At the r²SCAN level, the O atom (of those within 4 Å) whose 1s level changes most at an O vacancy holding two H (charge 0) in reduced-density amorphous InGaZnO4 (ρ = 5.24 g cm⁻³) (remark: such values missed their lab check; a learned potential made the glass; some sites include a lasting rearrangement of the glass) shows a size of the quadrupole coupling C_Q of ¹⁷O (mean over 9 sites) of 3.50 MHz, a size of the quadrupole coupling C_Q of ¹⁷O (lowest of 9 sites) of 1.13 MHz, a size of the quadrupole coupling C_Q of ¹⁷O (highest of 9 sites) of 4.94 MHz and a scatter (1σ) of the size of the quadrupole coupling C_Q of ¹⁷O (over 9 sites) of 1.36 MHz.